DFT results

## S_Co at the Σ11 (113)[1$\bar{1}$0] symmetric tilt grain boundary in CaF2-type CoSi$_{2}$, Γ = 1/0.94 atoms/nm²
RPBE results
remark: not checked against measurements; the solute relaxes over 1 Å off that site
energy change on moving the solute from a substitutional site in bulk CoSi$_{2}$ to the most stable segregation site: -0.82 eV